First-principles data

Task: estimate the r2SCAN+rVV10 result for trigonal KAu3SeS in P3m1.
Answer: field gradient Vzz (Au) -38.2 ×10²¹ V/m² and field gradient's asymmetry (Au) 0.14

Task: estimate the r2SCAN with HSE06 band edges result for the W interstitial in tetragonal ZrO2 (in the growth that favours it most) (remark: further charges may be stable).
Answer: formation energy with Fermi level at valence band top (charge +6) -14.10 eV, formation energy with Fermi level at valence band top (charge +5) -11.27 eV, formation energy with Fermi level at valence band top (charge +4) -8.54 eV, formation energy with Fermi level at valence band top (charge +3) -5.53 eV and formation energy with Fermi level at valence band top (charge +2) -2.60 eV